RPBE ΔSCF on r2SCAN+rVV10 geometries predicts that a C atom (in C10H9Ru; bonded to H, 2 C and Ru, and to Ru of the surface; one of 2 alike) of the adsorbed product of the step RuCp2 → C10H9Ru* + H* (RuCp2 dissociates at a C-H bond of a ring) on clean Ru(0001) (θ = 0.99 nm⁻²) (remark: not checked against measurements; the product may have lower forms) has a core-level C 1s binding-energy shift (relative to C bonded to H, 2 C and Ru in gaseous RuCp2, after adding the adsorbate-free surface's work function) of -0.64 eV.
PBEsol ΔSCF on r2SCAN+rVV10 geometries gives a C atom (bonded to 3 H and N; one of 3 alike) of intact adsorbed NMe3 on amorphous HfO2 with 6.7 OH groups/nm² (θ = 0.84 nm⁻²) (remark: not checked against measurements; one small patch, and a learned potential made the glass) a core-level C 1s binding-energy shift (relative to C bonded to 3 H and N in gaseous NMe3) of -1.02 eV.
PBEsol ΔSCF on r2SCAN+rVV10 geometries gives a C atom (in CH2; bonded to 2 H, and to 2 Ir of the surface) of the adsorbed product of the step Me* → CH2* + H* (earlier: Me is adsorbed alone) on clean Ir(111) (θ = 0.98 nm⁻²) (remark: not checked against measurements; the product may have lower forms) a core-level C 1s binding-energy shift (relative to C bonded to 4 H in gaseous CH4, after adding the adsorbate-free surface's work function) of -1.98 eV.
PBEsol ΔSCF on r2SCAN+rVV10 geometries predicts that a C atom (in C6H6N; bonded to N and 2 C) of the adsorbed product of the step OH* + aniline → NHPh* + H2O on α-cristobalite SiO2(101) surface with 4.9 single silanol groups per nm² (θ = 0.61 nm⁻²) (remark: not checked against measurements; the product may have lower forms) has a core-level C 1s binding-energy shift (relative to C bonded to N and 2 C in gaseous aniline) of 0.04 eV.
PBEsol ΔSCF on r2SCAN+rVV10 geometries predicts that a C atom (in CH3Cl2Si; bonded to 3 H and Si) of reacted SiMeCl3 (split into CH3Cl2Si (on Ni) and Cl (on Al and Ni)) on pristine NiAl (110) facet (θ = 1.08 nm⁻²) (remark: not checked against measurements; other products may be lower) has a core-level C 1s binding-energy shift (relative to C bonded to 3 H and Si in gaseous SiMeCl3, after adding the adsorbate-free surface's work function) of -2.08 eV.
PBEsol ΔSCF on r2SCAN+rVV10 geometries predicts that a C atom (bonded to 3 H and C; C-C 1.49 Å) of intact adsorbed acetone on bare α-Al2O3(0001) (coverage 0.73 per nm²) (remark: not checked against measurements; less sure, as electrons probably drifted into a level that the hole pulls down) has a core-level C 1s binding-energy shift (relative to C bonded to 3 H and C in gaseous acetone) of 0.53 eV.
PBEsol ΔSCF on r2SCAN geometries gives a F–C defect pair (F_O–C_O) in monoclinic ZrO2 (charge -1, on the O site with 4 Zr at 2.15 to 2.27 Å and the O site with 3 Zr at 2.05 to 2.16 Å, atom: C with 4 Zr at 2.12 to 2.16 Å, 1 F at 2.61 Å and 2 O at 2.70 to 2.74 Å, part of the defect) (remark: such values missed their lab check; less sure, as charge may have moved towards the hole) a core-level C 1s binding-energy shift (relative to interstitial C at charge +4) of -10.80 eV.
PBEsol ΔSCF on r2SCAN+rVV10 geometries gives a C atom (bonded to 3 H and C; one of 8 alike) of intact adsorbed Ti(OiPr)4 on β-Si3N4(0001) (6.0 NH2/nm², 6.0 NH/nm²) (θ = 0.67 nm⁻²) (remark: not checked against measurements) a core-level C 1s binding-energy shift (relative to C bonded to 3 H and C in gaseous Ti(OiPr)4) of -1.21 eV.
PBEsol ΔSCF on r2SCAN+rVV10 geometries predicts that a C atom (bonded to 3 H and N; C-N 1.47 Å; one of 6 alike) of intact adsorbed Ti(NMe2)4 on pristine RuAl (110) facet (θ = 1.00 nm⁻²) (remark: not checked against measurements) has a core-level C 1s binding-energy shift (relative to C bonded to 3 H and N in gaseous Ti(NMe2)4, after adding the adsorbate-free surface's work function) of -0.70 eV.
RPBE ΔSCF on r2SCAN+rVV10 geometries gives a C atom (in C5H5; bonded to H and 2 C, and to W of the surface; C-C 1.47 to 1.48 Å, C-surface W 2.37 Å; one of 2 alike) of the adsorbed product of the step RuCp2 → Ru(C5H5)* + C5H5* on bare W(110) (coverage 0.88 per nm²) (remark: not checked against measurements; the product may have lower forms) a core-level C 1s binding-energy shift (relative to C bonded to H, 2 C and Ru in gaseous RuCp2, after adding the adsorbate-free surface's work function) of -1.13 eV.
PBEsol ΔSCF on r2SCAN+rVV10 geometries gives a C atom (in C10H9Ru; bonded to H, 2 C and Ru; one of 9 alike) of reacted RuCp2 (split into C10H9Ru (on Co) and H (on Co)) on bare Co(0001) (coverage 1.19 per nm²) (remark: not checked against measurements; other products may be lower; the hole is probably overscreened in this small cell; a charge-transfer final state, so the main line may lie higher) a core-level C 1s binding-energy shift (relative to C bonded to H, 2 C and Ru in gaseous RuCp2, after adding the adsorbate-free surface's work function) of -0.08 eV.
PBEsol ΔSCF on r2SCAN+rVV10 geometries gives a C atom (in C6H19AlN3; bonded to 3 H and N; C-N 1.45 Å; one of 4 alike) of reacted Al(NMe2)3 (turned into C6H19AlN3 (with H from the slab, on Si)) on hydrogen-passivated Si(100)-2×1 surface with a single H on every dimer atom (θ = 0.85 nm⁻²) (remark: not checked against measurements; other products may be lower) a core-level C 1s binding-energy shift (relative to C bonded to 3 H and N in gaseous Al(NMe2)3) of -0.89 eV.
r2SCAN ΔSCF on r2SCAN+rVV10 geometries predicts that a C atom (bonded to 3 H and C) of intact adsorbed EtOH on pristine InP (110) facet (θ = 0.68 nm⁻²) (remark: not checked against measurements) has a core-level C 1s binding-energy shift (relative to C bonded to 3 H and C in gaseous EtOH) of -0.48 eV, an initial-state part of the C 1s shift (relative to C bonded to 3 H and C in gaseous EtOH) of 0.95 eV and a final-state (screening) part of the C 1s shift (relative to C bonded to 3 H and C in gaseous EtOH) of -1.43 eV.
PBEsol ΔSCF on r2SCAN+rVV10 geometries gives a C atom (bonded to 3 F and C) of intact adsorbed CF3COOH on bare Mo(110) (coverage 0.89 per nm²) (remark: not checked against measurements) a core-level C 1s binding-energy shift (relative to C bonded to 3 F and C in gaseous CF3COOH, after adding the adsorbate-free surface's work function) of -2.76 eV.
r2SCAN ΔSCF on r2SCAN+rVV10 geometries predicts that a C atom (bonded to 3 H and Sb; one of 3 alike) of intact adsorbed SbMe3 on clean Cu(111) (θ = 1.14 nm⁻²) (remark: not checked against measurements) has a core-level C 1s binding-energy shift (relative to C bonded to 3 H and Sb in gaseous SbMe3, after adding the adsorbate-free surface's work function) of -0.66 eV, an initial-state part of the C 1s shift (relative to C bonded to 3 H and Sb in gaseous SbMe3, after adding the adsorbate-free surface's work function) of 1.51 eV and a final-state (screening) part of the C 1s shift (relative to C bonded to 3 H and Sb in gaseous SbMe3, after adding the adsorbate-free surface's work function) of -2.17 eV.
PBEsol ΔSCF on r2SCAN+rVV10 geometries predicts that a C atom (in C5H8O2; bonded to 3 H and C; one of 2 alike) of reacted acetylacetone (enol) (inserted into a surface Ge-Si bond) on Si0.5Ge0.5(100) surface with OH bound to the Si atom and H to the Ge atom of each dimer, on alternating sides of the row (θ = 0.82 nm⁻²) (remark: not checked against measurements; one random arrangement of the alloy; other products may be lower) has a core-level C 1s binding-energy shift (relative to C bonded to 3 H and C in gaseous Hacac, 1.50 Å from its heavy neighbour) of -2.04 eV.